{"formula": "TlCoVS3", "sg": "P21/m, #11", "xc": "r²SCAN shifted to the HSE06 gap", "real part of the refractive index at 589 nm with the electric field 30° off the a axis": 3.25, "refractive index at 589 nm for light polarized along b": 3.41, "RI at 589 nm (52° from the c axis)": 3.27}
{"formula": "AgInW2O8 (silver indium tungstate)", "sg": "P2/c, #13", "case": "tungsten antisite on the indium site", "xc": "r²SCAN with HSE06 band edges", "remark": "further charges may be stable", "ZPL (e⁻ capture at q = +3) [eV]": 1.78, "reorganisation energy λ for electron capture by a centre of charge +3 [eV]": 0.57, "average vibrational quantum for electron capture by a centre of charge +3 [meV]": 70, "photoluminescence peak energy for radiative recombination of a conduction-band electron with the defect in charge state +3 [eV]": 1.21, "PL FWHM (300 K, electron capture, initial charge +3) [eV]": 0.50}
{"formula": "HgCd2", "sg": "I4/mmm, #139", "xc": "DFT (r2SCAN)", "electric field gradient Vzz at Hg [×10²¹ V/m²]": -24.7, "EFG asymmetry (Hg)": 0.00, "abs(CQ) for Hg [MHz]": 231, "Hg NQR frequency ν_NQR (highest line) [MHz]": 115}
{"formula": "Ca5Ag2Au", "sg": "I4/mcm, #140", "case": "Mössbauer signal from 197Au nuclei", "xc": "DFT (r2SCAN)", "Mössbauer quadrupole splitting of gold [mm/s]": -1.04, "electric field gradient Vzz at Au [×10²¹ V/m²]": -9.76, "EFG asymmetry (Au)": 0.00}
{"formula": "CsK2Au3Bi2", "sg": "R-3m, #166", "case": "Mössbauer signal from 197Au nuclei", "xc": "r²SCAN+rVV10", "Mössbauer quadrupole splitting of gold [mm/s]": -3.79, "electric field gradient Vzz at Au [×10²¹ V/m²]": -35.6, "EFG asymmetry (Au)": 0.19}
{"formula": "ferroelectric orthorhombic hafnia", "case": "scandium dopant on a hafnium site, in the growth limit that most favours this defect", "xc": "r²SCAN with HSE06 band edges", "E_f(q = +1, EF = E_VBM) [eV]": 0.81, "E_f(q = 0, EF = E_VBM) [eV]": 1.60, "E_f(q = -1, EF = E_VBM) [eV]": 2.53}
{"formula": "Zr2IrPdCu2Al2", "sg": "P-4m2, #115", "xc": "DFT (r2SCAN)", "electric field gradient Vzz at Ir [×10²¹ V/m²]": 3.16, "EFG asymmetry (Ir)": 0.00}
{"formula": "Th2CuAuAl6", "sg": "P4mm, #99", "case": "Mössbauer signal from 197Au nuclei", "xc": "DFT (r2SCAN)", "Mössbauer quadrupole splitting of gold [mm/s]": 0.69, "electric field gradient Vzz at Au [×10²¹ V/m²]": 6.51, "EFG asymmetry (Au)": 0.00}
{"formula": "Sr5Bi2As", "sg": "Pnma, #62", "xc": "r²SCAN+rVV10", "formation energy per atom [eV per atom]": -1.2}
{"formula": "P21/c Co2Al9(101) on P42/nmc ZrO2(101)", "xc": "r²SCAN+rVV10", "remark": "this method failed a lab check: work of separation", "ideal work of separation (W_sep) [J m⁻²]": 1.29}
{"formula": "CsMgH3", "sg": "R-3m, #166", "xc": "DFT (r2SCAN)", "effective mass of the hole polaron [m_0]": 2.5}
{"formula": "RhIrPt6", "sg": "P4/mmm, #123", "case": "Mössbauer signal from 193Ir nuclei", "xc": "DFT (r2SCAN)", "Mössbauer quadrupole splitting of iridium [mm/s]": 0.23, "electric field gradient Vzz at Ir [×10²¹ V/m²]": 1.52, "EFG asymmetry (Ir)": 0.00}
{"formula": "CaRuIrSi2", "sg": "I-4m2, #119", "case": "Mössbauer signal from 193Ir nuclei", "xc": "DFT (r2SCAN)", "Mössbauer quadrupole splitting of iridium [mm/s]": 2.98, "electric field gradient Vzz at Ir [×10²¹ V/m²]": 19.3, "EFG asymmetry (Ir)": 0.00}
{"formula": "monolayer Bi2Se3 on Al(100)", "xc": "r²SCAN+rVV10 with HSE06 band edges", "remark": "this method failed a lab check: a barrier's change between two contacts, against spectra", "φBn [eV]": -0.922}
{"formula": "Ni3Ir", "sg": "Pmm2, #25", "case": "Mössbauer signal from 193Ir nuclei", "xc": "DFT (r2SCAN)", "Mössbauer quadrupole splitting of iridium [mm/s]": -0.71, "electric field gradient Vzz at Ir [×10²¹ V/m²]": -4.62, "EFG asymmetry (Ir)": 0.05}
{"formula": "V6Mn5Ir", "sg": "Immm", "case": "193Ir Mössbauer spectrum", "xc": "DFT (r2SCAN)", "Mössbauer quadrupole splitting of iridium [mm/s]": -0.33, "electric field gradient Vzz at Ir [×10²¹ V/m²]": -1.87, "EFG asymmetry (Ir)": 0.95}